[r2SCAN + SOC] orthorhombic ZrP2 (zirconium diphosphide) (space group Pnma, no. 62), r2SCAN structure, axes b < a < c: Sharvin conductance per unit area through the (001) plane = 0.0871 ×10¹⁵ S/m², Sharvin conductance per unit area through the (100) plane = 0.171 ×10¹⁵ S/m², Sharvin conductance per unit area through the (010) plane = 0.140 ×10¹⁵ S/m², Sharvin conductance per unit area through the (110) plane = 0.151 ×10¹⁵ S/m², Sharvin conductance per unit area through the (101) plane = 0.151 ×10¹⁵ S/m², Sharvin conductance per unit area through the (011) plane = 0.137 ×10¹⁵ S/m²
[r2SCAN+rVV10] one Ta atom on free-standing monolayer 1H-MoTe2 with two Te vacancies, one in each face and as close as they can be, where it lands (remark: this method missed its lab check): vertical distance from the sheet midplane = 1.63 angstrom
[RPBE//r2SCAN+rVV10] clean NiAl(110) surface, reaction HfCl4 → HfCl3* + Cl*, 0.92 nm² cell (remark: not checked against measurements): ΔE_rxn (separated reactants → adsorbed products) = 0.34 eV
[harmonic transition-state theory on r2SCAN+rVV10//rev-vdW-DF2] the reaction Rh(Cp)* → Rh(cyclo[CCHCHCHCH])* + H* on Al/Rh-terminated RhAl(110) (remark: the same calculation in rev-vdW-DF2 missed its lab check on barriers): log10(k1/s⁻¹), forward step, T = 200 °C = -0.5, log10(k1/s⁻¹), forward step, T = 300 °C = 1.8, log10(k1/s⁻¹), forward step, T = 400 °C = 3.4, log10 of the reverse reaction rate per site in s⁻¹ at unit coverages and 300 °C = 7.0
[rev-vdW-DF2] Ta(NH2)F* → TaF* + NH2* on the N-terminated ε-TaN(10-11) surface (remark: this method puts whole depositions too far uphill): ΔrE for separately adsorbed species = -0.06 eV
[RPBE//r2SCAN+rVV10] clean Si(001) 2×1, reaction Ge2H6(g) → Ge2H5* + H* (dissociative adsorption; Ge2H5 goes to the Ge atom and H to the Si atom) at the two atoms of one dimer (bare Si and bare Ge), 2.36 nm² cell (remark: not checked against measurements): reactant adsorption energy (negative if bound) = 0.03 eV, reaction energy ΔE, separated reactants → product = -1.45 eV
[unimolecular rate theory on ωB97M-V//PBE0-D3(BJ)] gaseous RuF4, 10 Pa in 100 Pa of N2 (remark: this method missed its lab check on main-group rates): log10 of the upper limit to the total single-step unimolecular decomposition rate in s⁻¹ at 100 °C = -28.7, log10 of the upper limit to the total single-step unimolecular decomposition rate in s⁻¹ at 200 °C = -19.6, log10 of the upper limit to the total single-step unimolecular decomposition rate in s⁻¹ at 300 °C = -13.8, log10 of the upper limit to the total single-step unimolecular decomposition rate in s⁻¹ at 400 °C = -9.8, lower bound on the temperature at which the total one-step unimolecular decomposition rate reaches 0.01 s⁻¹ = 780 °C
[ωB97M-V//PBE0-D3(BJ)] gas-phase reaction [CuEt]2 → 2 CuEt (remark: not checked against measurements; unsure, as CCSD(T) disagrees; the dimer is a loose pair): dissociation enthalpy ΔH at 298 K = 110.6 kJ/mol, reaction Gibbs free energy at 298 K and 1 bar = 57 kJ/mol, reaction Gibbs free energy at 500 K and 1 bar = 20 kJ/mol, reaction Gibbs free energy at 700 K and 1 bar = -17 kJ/mol
[PBEsol (partly with r2SCAN force constants) + T-matrix and Boltzmann transport] 3C-silicon carbide (space group F-43m, no. 216), K incorporated on the Si sublattice (K_{Si}), charge +1, 2 unpaired electrons, no free-carrier scattering (remark: the same calculation in r2SCAN missed its lab check on dopants that give free carriers; the defect's scattering is probably a little low; leaves out scattering by the defect's spin or reorientation; may not be converged in the phonon mesh): 300 K lattice thermal conductivity at a defect density of 1E17 cm-3 = 479 W/(m·K), lattice thermal conductivity at 300 K for a defect concentration of 1 × 10¹⁸ cm⁻³ = 451 W/(m·K), κL at 300 K with 1 × 10¹⁹ defects/cm³ = 345 W/(m·K), κ_latt(300 K) at a defect concentration of 1×10²⁰ cm⁻³ = 171 W/(m·K)
[HISS] Si DB with three Si nearest neighbours near the interface of Si(001)/SiO2/HfO2, 0.4 Å into the Si from interface 1, the upper (001) face of Si against SiO2, total charge 0, reaction: Si-H → bare Si + H in a nearby bond (remark: one path at one site in one model; the products have a lower arrangement; the same calculation in HSE06 missed its lab check): activation energy for the reverse reaction, Ea,r = 0.81 eV, reaction energy, ΔE = 1.98 eV
[r2SCAN+rVV10] benzaldehyde adsorbed on Si(100)-(2×1), with one Cl on each dimer atom, coverage 0.85 per nm², intact (remark: not checked against measurements; at best metastable, as a reacted form is lower in r2SCAN+rVV10): adsorption energy (negative if bound) = -0.41 eV
[ωB97X-D3(BJ)] gaseous BBr3(SMe2)⁻, doublet, in loosely held pieces, anion of: tribromo(dimethyl sulfide)boron: Hirshfeld partial charge on boron = -0.02 e, Hirshfeld charge per Br atom = -0.23 e, Hirshfeld ρs(B) = 0.00, spin population (Hirshfeld) of each bromine atom = 0.00
[r2SCAN+rVV10] clean α-Al2O3(0001) surface, reaction Hf(NEtMe)4 → Hf(NEtMe)3* + NEtMe* (dissociative adsorption), 1.37 nm² cell (remark: the saddle may be that of another motion): d(Hf–O) at the TS (bond formed) = 2.29 angstrom, d(N–Al) at the TS (bond formed) = 1.83 angstrom, TS bond length of the Hf–N bond that is cleaved = 3.19 angstrom, lower bound on ν‡ (imaginary mode, absolute value) = 38 1/cm
[HISS] monoclinic hafnia, Os incorporated on the Hf sublattice (Os_{Hf}), net spin 3 μB at charge +1 and 2 μB at charge 0 (remark: such values missed their lab check): vertical emission energy for radiative electron capture at charge state +1 = 2.60 eV, vertical electron photoionization energy of the defect in charge state 0 = 4.43 eV
[optB88-vdW//r2SCAN+rVV10] bare Cu(111) slab, reaction HfCp(NMe2)3 → Hf(C5H5)(NMe2)2* + NMe2* (HfCp(NMe2)3 = (cyclopentadienyl)tris(dimethylamido)hafnium) at a full inhibitor layer of hexanethiol (bound by HexSH → C6H13S* + ½ H2; 6.1 per nm²), less one molecule per cell,, 1.48 nm² cell (remark: not checked against measurements; a lower path may exist; a surface atom is drawn up, over an unknown barrier; from a constrained structure, not a true saddle; the inhibitors move aside, over an unknown barrier): apparent activation energy relative to the separated reactants = 6.98 eV, activation energy Ea referenced to the adsorbed state = 7.81 eV, shift of the transition-state energy by the inhibitor, inhibited less uninhibited surface, each at its best site = 7.38 eV
[ωB97X-D3(BJ)] the gas-phase reaction MoOF4 + Si(NH2)(OSiH3)3 → Mo(OSi(OSiH3)3)(NH2)F4, second reactant: a molecular model of an amino group on oxide; surface modeled: silicon oxynitride: partial charge on the product's molybdenum atom (Hirshfeld scheme) = 1.05 e, net atomic charge on the product's reaction-site Si from Hirshfeld population analysis = 0.62 e
[r2SCAN + Boltzmann transport with a constant mean free path] tetragonal BaPt2Cd4 (space group P42/mnm, no. 136), r2SCAN structure (remark: not checked against measurements): [ρ(B) − ρ(0)]/ρ(0) (orbital, B ⊥ J, mean of three axes, Bλ = 100 T nm) = 3.9 %, [ρ(B) − ρ(0)]/ρ(0) (orbital, B ⊥ J, mean of three axes, Bλ = 1000 T nm) = 73 %, three-axis-averaged longitudinal orbital magnetoresistance at Bλ = 100 T·nm = 1.4 %, three-axis-averaged longitudinal orbital magnetoresistance at Bλ = 1000 T·nm = 24 %
[r2SCAN+rVV10] hydroxylated α-cristobalite SiO2(101) with 4.9 single silanols per nm², reaction O-H* + O-HfCl3* → (O)2HfCl2* + HCl (later ligand exchange; following O-H* + HfCl4 → O-HfCl3* + HCl; the grafted Hf is bonded to one O and one OH of the surface), 1.63 nm² cell: Hf-O bond length of the newly formed bond in the product = 1.92 angstrom
[r2SCAN+rVV10] one Br atom on free-standing monolayer h-BN with a divacancy, at the transition state for passing through (remark: bonds of the sheet break open): distance d from the membrane midplane = 0.01 angstrom, partial charge on Br (Bader) = -0.44 e, magnetic moment in the PAW sphere of Br = 0.12 μB, d_min(guest Br–sheet B) = 1.95 angstrom, max. atomic displacement (sheet) = 0.81 angstrom, energy cost of deforming the sheet = 1.64 eV
[r2SCAN-D4//ωB97X-D3(BJ)] gas-phase dissociative electron attachment e⁻ + i-C3F7OCH3 → CH3OC(CF3)2⁻ + F, parent molecule: heptafluoroisopropyl methyl ether (remark: not checked against measurements): thermochemical threshold Eth(0 K) = 2.55 eV
[r2SCAN-D4//ωB97X-D3(BJ)] the gas-phase dissociation Sc(OH)2 → Sc(OH) + OH (remark: not checked against measurements): bond dissociation energy at 0 K = 5.21 eV
[PBEsol on r2SCAN+rVV10 geometries] isolated slab of 6 cation layers cleaved from bulk brookite TiO2 parallel to (001), indexed on a 9.2 × 5.4 × 5.1 Å cell, with 1 H2O taken up on each face per 50 Å² cell (remark: not checked against measurements; these methods wrongly put other TiO2 phases below rutile): energy relative to bulk rutile (P42/mnm) and isolated H2O at 0 K = 125.7 meV per cation, relative energy of the corresponding bulk phase (bulk rutile, P42/mnm, taken as zero) = -41.9 meV per cation
[ωB97X-D3(BJ)] TS of the ligand exchange MoO2Br2(g) + SiH(CH3)3(g) → MoH(O)2Br(g) + SiBr(CH3)3(g), singlet path: absolute value of the imaginary frequency = 161 1/cm, length of the extra molybdenum-silicon bond connecting the two reaction partners = 3.25 angstrom, Mayer bond order of the extra molybdenum–silicon bond connecting the two reactant fragments = 0.16, Hirshfeld charge of the first reactant fragment = -0.16 e
[HSE] sphalerite zinc telluride, Y incorporated on the Zn sublattice (Y_{Zn}) (remark: the carriers may be the host's own; this method missed its lab check): most positive thermodynamically stable charge state = 1 e